First-principles data

[r²SCAN] cubic BaPb₃ in Pm3̄m: density ρ = 9.45 g cm⁻³, formation energy with respect to competing phases = 29 meV/atom, cohesive energy of the solid = 3.09 eV per atom, DOS(E_F) = 0.22 per eV per atom; vs lab value: BaPb3 (Mg3In type, R-3m): density = 9.62 g/cm³ (single crystal, X-ray density, single-crystal X-ray diffraction)
[HSE06] rhombohedral Tl₄CaF₆ in R3̄c: calculated E_g = 4.30 eV
[r2SCAN+rVV10] monoclinic NaGaSi₂N₄ in Pc: density ρ = 4.00 g cm⁻³, cohesive energy of the solid = 5.17 eV per atom
[r2SCAN with spin-orbit coupling] hexagonal Rh₆PbSbAs₃ in P6̄m2: Fermi-surface-averaged spin splitting in r²SCAN = 47 meV
[r²SCAN] monoclinic lithium metathiogermanate in C2/m: cell volume per atom = 20.8 Å3/atom
[rev-vdW-DF2] orthorhombic LiB₂N₂I in Imm2: density ρ = 2.78 g cm⁻³, formation energy with respect to competing phases = 37 meV/atom
[HSE06] tetragonal K₂LiVO₄ in I4̄: calculated E_g (direct) = 5.65 eV
[r²SCAN] tetragonal BaSn₄Te₅ in I4/mmm: density ρ = 5.91 g cm⁻³, formation energy with respect to competing phases = 59 meV/atom, cohesive energy of the solid = 3.22 eV per atom